Calculated properties

monoclinic ZrO2 (space group P21/c); r²SCAN with independent particles and G0W0's gap, at long wavelengths; long-wave birefringence by independent particles: 0.078; long-wave refractive index by independent particles: 2.09; vs measured: size of the birefringence = 0.07 (baddeleyite, single crystal, at 589 nm), refractive index = 2.2 (baddeleyite, at 589 nm)
ZnGa4Se5 (space group P3m1, #156); r²SCAN with independent particles and HSE06's gap, at long wavelengths; long-wave birefringence by independent particles: 0.225; long-wave refractive index by independent particles: 2.82
InTeI (space group P3m1, #156); r²SCAN+rVV10 with independent particles and HSE06's gap, at long wavelengths; long-wave birefringence by independent particles: 0.081; long-wave refractive index by independent particles: 2.51
Rb2Te2 (space group Pbam, #55); r²SCAN+rVV10 with independent particles and HSE06's gap, at long wavelengths; long-wave birefringence by independent particles: 0.571; long-wave refractive index by independent particles: 2.32
V2WO6 (space group Pbcn); r²SCAN+U with independent particles and r²SCAN+U's gap, at long wavelengths; long-wave birefringence by independent particles: 0.220; long-wave refractive index by independent particles: 2.86
W2TeSe3 (space group P-6m2); r²SCAN with independent particles and HSE06's gap, at long wavelengths; long-wave birefringence by independent particles: 0.681; long-wave refractive index by independent particles: 3.38
molybdenum(VI) dichloride dioxide (space group R32, #155); r²SCAN with independent particles and HSE06's gap, at long wavelengths; long-wave birefringence by independent particles: 0.231; long-wave refractive index by independent particles: 2.01
titania (space group Pbcn, #60); r²SCAN with independent particles and HSE06's gap, at long wavelengths; long-wave birefringence by independent particles: 0.099; long-wave refractive index by independent particles: 2.43; vs measured: TiO2 (anatase, I41/amd): refractive index = 2.554 (at 589 nm); TiO2 (rutile, P42/mnm): size of the birefringence = 0.287 (visible)
orthorhombic lanthanum titanium trioxide (space group Pnma, #62); r²SCAN+U with independent particles and r²SCAN+U's gap, at long wavelengths; long-wave birefringence by independent particles: 0.149; long-wave refractive index by independent particles: 2.47
bixbyite-type titanium sesquioxide; r²SCAN+U with independent particles and r²SCAN+U's gap, at long wavelengths; long-wave birefringence by independent particles: 0.000; long-wave refractive index by independent particles: 2.49
Sr2AgCuO4 (space group C2/m, #12); r²SCAN+U with independent particles and r²SCAN+U's gap, at long wavelengths; long-wave birefringence by independent particles: 2.630; long-wave refractive index by independent particles: 3.21
SrLaTiMoO6 (space group Pc, #7); r²SCAN+U with independent particles and r²SCAN+U's gap, at long wavelengths; long-wave birefringence by independent particles: 0.009; long-wave refractive index by independent particles: 2.39
Tl4BaSe7 (space group Pmn2_1, #31); an independent-particle absorption spectrum (r²SCAN+rVV10, shifted to HSE06's gap); long-wave birefringence by independent particles: 0.693; spread of the onset of absorption between polarisations: 0.44 eV; long-wave refractive index by independent particles: 3.22; electronic permittivity by independent particles: 10.36; limiting solar efficiency of a film 50 nm thick: 18.6 %; calculated height of the onset of absorption above the band gap: 0.16 eV
SrLaMoTcO6 (space group P2_1, #4); r²SCAN+U with independent particles and r²SCAN+U's gap, at long wavelengths; long-wave birefringence by independent particles: 0.328; long-wave refractive index by independent particles: 2.63
MnFe2TiO6 (space group R-3, #148); r²SCAN+U with independent particles and r²SCAN+U's gap, at long wavelengths; long-wave birefringence by independent particles: 0.080; long-wave refractive index by independent particles: 2.56
Cd4ZnSe5 (space group R3m); r²SCAN with independent particles and HSE06's gap, at long wavelengths; long-wave birefringence by independent particles: 0.015; long-wave refractive index by independent particles: 2.48